Calculated properties

RbLaO2 (space group R-3m), (11-20) surface, 3.8 Å film / GGA-PBE / IP 3.4 eV
LaBN2 (space group P-1, No. 2), neutral B_i center, 24-atom cell / r²SCAN / total magnetization of the cell 1 μ_B / maximum atom-resolved spin moment 0.083 μ_B
Mo2TiWTe8 (space group Pm, No. 6) / vdW-DF2 / computed band-gap energy 0.0 eV
Pt3ZrSe8, freestanding sheet / GGA-PBE (remark: doubtful: it includes the strain energy of another functional's geometry) / E_form -0.5 eV/atom
Al3InN4 (space group Pm-3m), neutral Al-on-In antisite, 32-atom cell, from the pure elements / GGA-PBE / formation energy -4.9 eV
ZrCeO2S2 (space group R3m, No. 160) / HSE / computed minimum direct band gap 2.330 eV
ZnCd3Se4 (space group P-43m, No. 215), Ga_Zn center, 1 in 4 / r²SCAN / a 6.044 Å / doped-site bond distance d_avg, averaged over the 4 nearest neighbours 2.488 Å / ΔV_atom/V_atom 1.309 %
CaN2 (space group I4/mmm, No. 139), neutral V_Ca center, 24-atom cell / r²SCAN+D3(BJ) / electronic DOS in a window of about ±0.4 eV centered on the Fermi energy 0.443 states/eV per atom
MoPBr, neutral P_Br center in a sheet, 36-atom cell / HSE / computed widest DOS gap near the Fermi level E_F 0.410 eV / computed HOMO-LUMO gap 0.253 eV
Ca3Ag3P2Bi (space group P3, No. 143), Se_P center (next to 3 Ag and 6 Ca), 1 in 6 / RPBE / computed HOMO-LUMO gap 0.000 eV
In2AsSb (space group P3m1, No. 156) / SevenNet-l3i5 (machine-learned potential) / E_form -0.2 eV/atom
GeBi2Se4 (space group R3m), neutral Ge interstitial, 28-atom cell, from the pure elements / rev-vdW-DF2 (remark: doubtful) / formation energy 1.5 eV